{"formula": "MoSe₄Sr", "sg": "I4₁/a", "xc": "WC", "theoretical E_gap [eV]": 0.32}
{"formula": "As₆Ga₅In", "sg": "P3m1", "xc": "MACE-MPA-0+D3(BJ) (machine-learned potential)", "Voigt–Reuss–Hill shear modulus [GPa]": 30.40, "Young's modulus E in the Hill approximation [GPa]": 79.52, "C11 [GPa]": 110.5, "C12 [GPa]": 53.47, "C13 [GPa]": 36.64, "C33 [GPa]": 148.0}